First-principles data

DFT (r2SCAN) gives Fe on W's site at the stacking fault on (110) in WSi2 (I4/mmm) (with a shift of 1/4[1-11]) a magnetic moment of Fe (on the site nearest the fault plane) of 1.69 μB and a magnetic moment of Fe (far from the fault) of 1.86 μB.
r2SCAN+rVV10//rev-vdW-DF2 gives the bond scission of adsorbed SiF₄ that gives SiF₃* and F* on iridium (211) (remark: not checked against measurements) a reaction energy (each species adsorbed separately) of -0.37 eV.
r2SCAN+rVV10 predicts that a rearranged form of amorphous InGaZnO4 with OH, after adsorbing 6.9 HCl per nm² (1.16 nm² cell) (remark: a rebuilt layer, which a real surface needn't reach; one patch of a glass that a learned potential made) has a highest occupied level of the slab's upper half (relative to vacuum) of -7.91 eV and a lowest unoccupied level of the slab's upper half (relative to vacuum) of -5.31 eV.
ωB97M-V/SMD//B3LYP-D4 gives the fourth transition state in the aqueous cleavage of the Si-N bond of Si(NH2)3-NHSiH3 (a cluster model of silicon nitride) by H3PO4 (3 further explicit waters, etchant at 1 mol/L, associative path; at this point: 2 H transfers) a Si-N Wiberg bond order (bond to the leaving group) of 0.44, an intrinsic atomic orbital charge on the central Si of 1.74 e and an intrinsic atomic orbital charge on the leaving N of -0.93 e.
PBE0-D3(BJ) on r2SCAN+rVV10 geometries predicts that the reaction Si-O + H2 → Si-H + H-O of one molecule with one Si-O bond in amorphous-phase HfSiO₄ (one site picked for a low-lying product, d(Si–O) = 1.6 Å, ∠Si–O–Si = 130°, attacked Si bound to 4 O, leaving O to 2 Si) (remark: not checked against measurements; a learned potential made the glass; the search is unsure in glasses with a metal) has an energy of the molecule beside the bond before it reacts (relative to the free gas and the empty glass) of -0.08 eV.
rev-vdW-DF2//r2SCAN+rVV10 gives the removal of one surface atom as HfF4(g) on monoclinic HfO₂(1̄11) bearing 2.3 terminal and 2.3 bridging OH groups per nm², after uptake of 3.1 HF per nm² (periodic surface cell, 1.31 nm² in area) (remark: not checked against measurements; an upper bound) a removal energy (at the easiest site found, with any ligands taken from the surface) of 6.85 eV.
r2SCAN on r2SCAN+rVV10 geometries gives an S atom (in F4S; bonded to 4 F) of reacted SF6 (split into F4S (on Co) and 2 × F (on Co)) on bare Co(0001) slab (areal coverage of 1.19 per square nanometer) (remark: other products may be lower) a Bader charge of S (ground state) of 2.60 e, a Bader charge of S (with the core hole, counting its charge) of 1.90 e, a local spin moment of S (ground state) of -0.01 μB, a local spin moment of S (with the core hole) of -0.53 μB and an adsorbate's gain of Bader electrons with the core hole (which overstates the charge transfer) of 1.02.
harmonic transition-state theory on optB88-vdW//rev-vdW-DF2 predicts that the step NbF₂* + H* → NbF* + HF* on NbSi₂(101̄2) with Si termination (remark: the same calculation in rev-vdW-DF2 missed its lab check on barriers; the saddle is only one stage's, and another may be higher; DFT didn't follow the whole path; the saddle is mainly another motion than the bond's breaking) has a log10 of the backward rate constant in s⁻¹ (300 °C, per site at unit coverages) of 9.5.